Calculated properties

According to hybrid DFT (HSE06), the (100) surface of Ta7Mo in I4/mmm (9.2 Å film) has a calculated energy band gap of 0.00 eV.
According to hybrid DFT (HSE06), cubic LaN2(110) in Fm-3m (4.1 Å film) has a calculated energy band gap of 0.00 eV.
At the HISS+SOC level, monoclinic Pb2HgS3 in C2/m shows a calculated energy band gap of 1.30 eV.
According to mBEEF, the (100) surface of MgPbS2 in C2/m (5.6 Å film) has a calculated energy band gap of 2.20 eV.
At the hybrid DFT (HSE06) level, the (11-20) surface of HfPt2O6 in P-31m (10.4 Å film) shows a calculated energy band gap of 1.62 eV.
At the hybrid DFT (HSE06) level, RbNaHgF6 in P312 (remark: doubtful: the cells may differ in a second way, such as a distortion that only some of them made, so their differences needn't come from the stated change) shows a calculated energy band gap of 0.00 eV.
At the optPBE-vdW level, rhombohedral CoCuAl5 in R3m shows a calculated energy band gap of 0.00 eV.
According to hybrid DFT (HSE06), the (001) surface of ScBiO4 in P2/c (5.3 Å film) has a calculated energy band gap of 2.40 eV.
According to DFT (LDA), the (11-20) surface of FeCoNi3 in R3m (7.4 Å film) has a calculated energy band gap of 0.00 eV.
At the LAK level, trigonal Hf2ZrW3N6 in P3 shows a calculated energy band gap of 0.00 eV.
At the r2SCAN0 level, monoclinic La2AgAs2S in C2/m shows a calculated energy band gap of 1.67 eV.
At the DFT (r2SCAN) level, tetragonal W5RuIr4(101) in P4/mmm (10.9 Å film) shows a calculated energy band gap of 0.00 eV.
At the TASK level, a slab model of the (100) surface of IrCu (about 11 Å thick ({111} on the underlying cubic axes), with Pt for the outermost Cu) shows a calculated energy band gap of 0.00 eV.
At the HISS level, orthorhombic Sc6MnGa5 in Immm shows a calculated energy band gap of 0.00 eV.
At the hybrid DFT (HSE06) level, monoclinic ordered PbS0.25Se0.75(001) in P2_1/m (12.1 Å film) shows a calculated energy band gap of 1.58 eV.
According to mBEEF, orthorhombic Cu2SiS2Se in Imm2 has a calculated energy band gap of 0.66 eV.
At the hybrid DFT (HSE06) level, orthorhombic YCuS2(001) in P2_12_12_1 (18.5 Å film) shows a calculated energy band gap of 2.11 eV.
According to HISS, the (11-20) surface of Sc4InGaN2 in P-6m2 (4.8 Å film) has a calculated energy band gap of 0.00 eV.
At the BEEF-vdW level, Y4ZnPdAu2Al8 in Cm shows a calculated energy band gap of 0.00 eV.
According to hybrid DFT (HSE06), a slab model of the (101) surface of Sr2Ag (about 10 Å thick, with In for the outermost Sr) has a calculated energy band gap of 0.00 eV.
At the evGW0@r2SCAN level, rhombohedral AgIrTe2 in R-3m (remark: doubtful: the step to a band edge, which was taken from another method's bands, may not hold here) shows a calculated energy band gap of 0.96 eV.
At the HISS level, tetragonal ordered ZnS0.4Se0.2Te0.4 in I-4m2 shows a calculated energy band gap of 2.31 eV.
At the hybrid DFT (HSE06) level, monoclinic ordered Sc0.25Ga0.25Al0.5N in Pm shows a calculated energy band gap of 4.43 eV.
At the DFT (PBEsol) level, orthorhombic iridium tetrafluoride(010) in Fdd2 (11.9 Å film) (remark: doubtful: the gap is so narrow that the bands may be crossed or inverted) shows a calculated energy band gap of 0.02 eV.